Simulation summary

| Formula | Space group | Functional | Result |
|---|---|---|---|
| Cs2TeBr6(111) grown on AlP(111)A | - | r2SCAN+rVV10 | ideal work of separation (W_sep) 0.560 J/m²; minimum distance across the interface d_min 2.62 Å; interface dipole (ID) -0.948 eV |
| PbSe(110)/CuGaSe2(101) interface | - | r2SCAN+rVV10 with HSE06 band edges | ΔE_v (PbSe relative to CuGaSe2) 0.00722 eV; ΔE_c (PbSe relative to CuGaSe2) -1.05 eV |
| cubic CdS(110) grown on rhombohedral CuAlO2(01-12) | - | r2SCAN+rVV10 | ideal work of separation (W_sep) 0.808 J/m²; minimum distance across the interface d_min 2.57 Å; interface dipole (ID) 0.338 eV |
| F-43m CdTe(110) on P-4m2 InGaSb2(100) [zincblende (110)] | - | r2SCAN+rVV10 | ideal work of separation (W_sep) 0.941 J/m²; minimum distance across the interface d_min 2.77 Å; interface dipole (ID) 0.0783 eV |
| GaS(0001)/NaInSe2(01-12) interface | - | r2SCAN+rVV10 with HSE06 band edges | ΔE_v (GaS relative to NaInSe2) 0.484 eV; ΔE_c (GaS relative to NaInSe2) 0.980 eV |
| ordered In0.75Al0.25N | Cm, No. 8 | HSE06 with spin-orbit coupling where it matters, at 300 K | conduction-band DOS effective mass from HSE06 0.14 m_e |
| Hf2ZnN(10-10) | P63/mmc, No. 194 | DFT-r2SCAN | work function φ 3.53 eV |
| NaI(100) grown on ZnSe2(100) | - | r2SCAN+rVV10 | ideal work of separation (W_sep) 0.397 J/m²; minimum distance across the interface d_min 2.96 Å; interface dipole (ID) -0.314 eV |
| NiCl2(0001) grown on BeO(10-10) | - | r2SCAN+rVV10 | ideal work of separation (W_sep) 0.282 J/m²; minimum distance across the interface d_min 3.03 Å; interface dipole (ID) -0.107 eV |
| Si/Si0.75Ge0.21875Sn0.03125 heterostructure on Si0.5Ge0.5(001) | - | HSE06 with spin–orbit coupling | ΔE_c (Si0.75Ge0.21875Sn0.03125 relative to Si) 0.243 eV; ΔE_v (Si relative to Si0.75Ge0.21875Sn0.03125) -0.150 eV; calculated band gap E_g of Si 0.793 eV; calculated band gap E_g of Si0.75Ge0.21875Sn0.03125 0.885 eV |
| Pm-3m Ba3SnO(111) on Cmcm FeAl6(001) | - | r2SCAN+rVV10 | ideal work of separation (W_sep) 1.75 J/m²; minimum distance across the interface d_min 1.74 Å; contact potential -1.74 eV |
| Ca3SnO(110) grown on Ca3GeO(121) | - | r2SCAN+rVV10 | ideal work of separation (W_sep) 2.10 J/m²; minimum distance across the interface d_min 2.35 Å; interface dipole (ID) 0.130 eV |